La1 Na2 S1 Sb1 Te3 (space group #6); DFT (PBEsol); formation enthalpy: -0.98 eV atom⁻¹